Simulation summary

* WCl6 on an a-HfO2 surface with an OH density of 6.7 nm⁻², not dissociated, surface concentration 0.84E14 cm-2: r2SCAN+rVV10 (remark: not checked against measurements; one small patch, and a learned potential made the glass; at best metastable, as a reacted form is lower in r2SCAN+rVV10; a bond of the surface opens) adsorption energy, defined as E(adsorbate/surface) − E(surface) − E(free adsorbate) -1.36 eV
* atomic H adsorbed on α-cristobalite SiO2(101) with 4.9 F per nm², areal density of adsorbates: 0.61 nm⁻²: rev-vdW-DF2//r2SCAN+rVV10 (remark: not checked against measurements) adsorption energy, defined as E(adsorbate/surface) − E(surface) − E(free adsorbate) -0.07 eV, Ead referenced to 0.5 H2 2.36 eV
* Al(CH3CH(CH2)CH3)2Cl adsorbed on the Al/Ni-terminated NiAl(110) surface: r2SCAN+rVV10//rev-vdW-DF2 (remark: the same calculation in rev-vdW-DF2 missed its lab check) energy of adsorption (negative = exothermic) -1.66 eV, formation energy ΔEf with respect to solid aluminum and gaseous CH4, HCl and H2 2.96 eV
* NH2 on the fluorinated β-Ga2O3(010) surface carrying 2.9 terminal and 8.7 bridging F atoms per nm², not dissociated, surface concentration 0.73E14 cm-2: ωB97M-V//r2SCAN+rVV10 (remark: not checked against measurements; the surface is metastable, as it has a lower form) adsorption energy, defined as E(adsorbate/surface) − E(surface) − E(free adsorbate) -1.72 eV
* adsorbed BCl3 on β-Si3N4(0001) with surface densities of 6.0 nm⁻² NH2 and 6.0 nm⁻² NH, not dissociated, surface concentration 0.67E14 cm-2: r2SCAN+rVV10 (remark: not checked against measurements) adsorption energy, defined as E(adsorbate/surface) − E(surface) − E(free adsorbate) -1.67 eV
* GaEt3 adsorbed on hydroxylated monoclinic ZrO2(-111), with 4.5 bridging OH per nm², not dissociated, surface concentration 0.75E14 cm-2: rev-vdW-DF2//r2SCAN+rVV10 (remark: not checked against measurements; a bond of the surface opens) adsorption energy, defined as E(adsorbate/surface) − E(surface) − E(free adsorbate) -1.23 eV
* EtSH adsorbed on bare Si(100), with buckled dimers (p(2×2)), not dissociated, surface concentration 0.85E14 cm-2: CCSD(T)-corrected RPA+rSE//r2SCAN+rVV10 (remark: this method missed its lab check; at best metastable, as a reacted form is lower in r2SCAN+rVV10) adsorption energy, defined as E(adsorbate/surface) − E(surface) − E(free adsorbate) -1.33 eV
* neopentane adsorbed on hydroxylated α-Al2O3(0001), with 15.3 bridging OH per nm², not dissociated, surface concentration 0.73E14 cm-2: ωB97M-V//r2SCAN+rVV10 (remark: not checked against measurements) adsorption energy, defined as E(adsorbate/surface) − E(surface) − E(free adsorbate) -0.42 eV
* CH3Cl adsorbed on the Mo(111) surface: RPBE//rev-vdW-DF2 (remark: the same calculation in rev-vdW-DF2 missed its lab check) energy of adsorption (negative = exothermic) -0.11 eV, formation energy taking CH4(g), HCl(g) and H2(g) as reference states 0.83 eV
* PH3 adsorbed on tetragonal MoSi2(110) with mixed Mo/Si termination: r2SCAN+rVV10//rev-vdW-DF2 (remark: the same calculation in rev-vdW-DF2 missed its lab check) energy of adsorption (negative = exothermic) -1.63 eV
* AlCl adsorbed on the Ru(0001) surface: optB88-vdW//rev-vdW-DF2 (remark: the same calculation in rev-vdW-DF2 missed its lab check) energy of adsorption (negative = exothermic) -3.00 eV, formation energy E_f with respect to solid aluminum and gaseous HCl and H2 -2.80 eV
* RuCp2 adsorbed on bare rutile SnO2(110), not dissociated, surface concentration 0.78E14 cm-2: ωB97M-V//r2SCAN+rVV10 (remark: not checked against measurements; depends on the slab's thickness) adsorption energy, defined as E(adsorbate/surface) − E(surface) − E(free adsorbate) -1.30 eV
* iPrOH adsorbed on Ge(100)-(2×1), with one H on each dimer atom, not dissociated, surface concentration 0.78E14 cm-2: r2SCAN+rVV10 (remark: not checked against measurements) adsorption energy, defined as E(adsorbate/surface) − E(surface) − E(free adsorbate) -0.37 eV
* AlCl3 on (111)-oriented diamond with a single hydrogen atom bonded to every surface carbon, not dissociated, surface concentration 1.14E14 cm-2: RPBE-D3//r2SCAN+rVV10 (remark: not checked against measurements; counts from the monomer, though the vapour can be largely dimers) adsorption energy, defined as E(adsorbate/surface) − E(surface) − E(free adsorbate) -0.45 eV
* atomic O adsorbed on Co(0001), with a full layer of H in fcc hollows, coverage 1.19 per nm²: rev-vdW-DF2 (remark: not checked against measurements; at best metastable, as a reacted form is lower in r2SCAN+rVV10; a bond of the surface opens) adsorption energy, defined as E(adsorbate/surface) − E(surface) − E(free adsorbate) -4.46 eV, Ead referenced to 0.5 O2 -1.38 eV
* HCl on an a-Ta2O5 surface with an OH density of 4.7 nm⁻², not dissociated, surface concentration 0.79E14 cm-2: HSE06-D3//r2SCAN+rVV10 (remark: not checked against measurements; one small patch, and a learned potential made the glass; the surface is metastable, as it has a lower form; at best metastable, as a reacted form is lower in r2SCAN+rVV10) adsorption energy, defined as E(adsorbate/surface) − E(surface) − E(free adsorbate) -0.53 eV